- bare (0001) face of ruthenium, reaction MoCl5 → MoCl4* + Cl*, in-plane cell area 1.01 nm², pressure of the gas 10 Pa: transition-state theory on optB88-vdW//r2SCAN+rVV10 (remark: r2SCAN+rVV10 missed its lab check on sticking probabilities) log10 of the net turnover frequency in s⁻¹ at 150 °C, neglecting competing reactions 4.2, log10 of the net turnover frequency in s⁻¹ at 250 °C, neglecting competing reactions 4.1, log10 of the net turnover frequency in s⁻¹ at 350 °C, neglecting competing reactions 4.1, log10 of the net turnover frequency in s⁻¹ at 450 °C, neglecting competing reactions 4.0
- 3C-silicon carbide (space group F-43m, cubic), point defect Zn(Si), lowest formation energy configuration for each q: DD-r2SCAN (remark: not checked against measurements) (0/-1) CTL above the VBM 0.97 eV, pressure coefficient of ε(0/-1) − E_V 2 meV/GPa, rate of change with pressure of E_C − E_T for the (0/-1) level -4 meV/GPa
- O vacancy near the interface between monoclinic HfO2(001) and amorphous SiO2, HfO2 on top, z = 6.2 Å into a-SiO2 (z = 0 at interface 1), bonding neighbors: 2 Si: TASK (remark: one site in one model; one charge is only metastable; includes a wider rearrangement of the stack; not converged with the cell's size; the same calculation in HSE06 missed its lab check) Fermi level above the monoclinic HfO2 VBM at which charge states +2 and +1 have equal formation energy 6.56 eV
- dissociative electron ionisation of an isolated ZrClBr2 molecule giving neutral ZrClBr, Br⁺ and 2 outgoing electrons: ωB97M-V//ωB97X-D3(BJ) (remark: not checked against measurements) thermochemical onset at 0 K 16.21 eV
- WCl3Br⁺ formation from gas-phase WCl3Br2 (e⁻ + WCl3Br2 → WCl3Br⁺ + Br + 2e⁻): r2SCAN-D4//ωB97X-D3(BJ) (remark: not checked against measurements) thermochemical onset at 0 K 10.15 eV
- amorphous InGaZnO4 of low density (5.24 g/cm³), O atom (neighbours Ga at 1.83 Å (which has 4 O), Zn at 1.90 Å (3 O), In at 2.08 Å (6 O); 2.93 Å from the defect) at an O vacancy (charge 0; the missing O was bonded to 2 Ga and 2 Zn; nearest metals Ga at 1.5 Å, Ga at 1.6 Å, Zn at 2.5 Å, Zn at 3.3 Å and Zn at 3.6 Å): DFT (r2SCAN) (remark: not checked against measurements; a learned potential made the glass; with the core hole its sign may differ) O 1s binding energy shift in the initial-state approximation, relative to the O mean in the pristine film -0.50 eV, O 1s binding energy shift in the initial-state approximation, relative to the same atom without the defect -0.40 eV
- InAs (space group F-43m) doped with 5.6×10²⁰ cm⁻³ S occupying 3.12% of the As sublattice, periodically repeated neutral impurity, at the pure host's r2SCAN+rVV10 lattice constants, SOC not included: LAK on r2SCAN geometries (remark: not checked against measurements; the sampled k-points may miss some valleys) ε_F − ε_c for the undoped host with a jellium background at matched electron concentration 1.182 eV
- NH2-terminated α-cristobalite SiO2(101) (4.9 NH2/nm²), band of the rock of CH3 bonded to Si (the highest in wavenumber of 3 such; 3 modes per cell) at the reacting site after the step N-H* + SiMe3(NMe2) → N-SiMe3* + HNMe2, 1.6 nm² surface cell: r2SCAN+rVV10 (remark: one of several forms of this termination; the product may have lower forms) portion of the band attributable to the stated motion 72 %
- polar orthorhombic (Pca21) Hf0.5Zr0.5O2 with Y on 6.25% of the cation sites, Sc on 6.25% of the cation sites and compensating vacancies on 3.12% of the O sites, stress-free, one quasi-random Hf14Zr14Y2Sc2O62 cell, single domain, axis 1 the long one and 3 along the polarization as counted from fluorite: DFT (r2SCAN) (remark: not checked against measurements; the polar phase is strongly distorted) elastic constant C11 229 GPa, elastic constant C22 407 GPa, elastic constant C33 387 GPa, elastic constant C23 134 GPa, elastic constant C13 55 GPa, elastic constant C12 125 GPa
- a 5-atom Cu cluster on TiN(111), with a full layer of NH in the places of the next N, unreacted with the surface: RPBE (remark: the same calculation in r2SCAN+rVV10 missed its lab check; a lower flat form between the capping groups may have been missed; an idealized termination) energy of the heaped or upright form less the flat-lying form -0.64 eV
- m-HfO2 (-111) slab in vacuum (P21/c, 6 cation layers), clean film with 1 Mg on the Hf sublattice and 1 O vacancy per cell (A = 44 Å²), Mg in the center layers: PBEsol on r2SCAN+rVV10 geometries (remark: not checked against measurements) solution energy (taking up rock-salt MgO and giving off monoclinic HfO2) 1.953 eV per Mg, magnitude of the change in the vacuum-level step ΔE_vac due to doping 0.18 eV
- reaction of [GeCl3(OH)3]²⁻ with Cl⁻ and H⁺ in water to give [GeCl4(OH)2]²⁻ and H2O: PBE0-D3(BJ)/SMD//B3LYP-D4 with 12 explicit outer waters (remark: not checked against measurements, and ωB97M-V/SMD's mean absolute error on binding constants is 1.8 log units; a species often fell apart among outer waters) logarithm of the equilibrium constant (log_10 K) at 25 °C -2.5